First-principles data

r2SCAN predicts that a (210)-oriented A15 Nb3Te surface has a vacuum work function of 3.94 eV.
r2SCAN gives a (103)-oriented intermetallic Ta2V4InSn surface (P4/mmm) a vacuum work function of 3.87 eV.
r2SCAN predicts that the (120) facet of cobalt palladium copper germanide CoPd2CuGe2 (Pmn21) (without spin polarization) has a vacuum work function of 4.84 eV.
r2SCAN predicts that the (201) surface of Ti4MnGaAl2 (Pmmm) has a vacuum work function of 4.40 eV.
r2SCAN gives a (221)-oriented intermetallic Mn2CoZn surface (P42/mnm) a vacuum work function of 4.54 eV.
r2SCAN predicts that a (001)-oriented intermetallic NbV2Mn6 surface (Fmmm) has a vacuum work function of 3.93 eV.
r2SCAN predicts that a (10-11)-oriented intermetallic Ta2NbCo9 surface (P-3m1) has a vacuum work function of 4.54 eV.
PBEsol gives the (10-10) facet of iron cobalt nickel boride FeCo3Ni3B3 (P63mc) a vacuum work function of 4.94 eV.
r2SCAN gives the (121) facet of hafnium iron silicide HfFe4Si2 (Pnnm) a vacuum work function of 4.37 eV.
r2SCAN gives a (116)-oriented intermetallic Nb2Mn surface (I4/mmm) (without spin polarization) a vacuum work function of 3.68 eV.
r2SCAN gives the (151) facet of cobalt nickel germanide Co8NiGe (Cmmm) a vacuum work function of 4.88 eV.
r2SCAN gives the (001) facet of manganese tantalum nitride MnTaN (P4/nmm) a vacuum work function of 3.52 eV.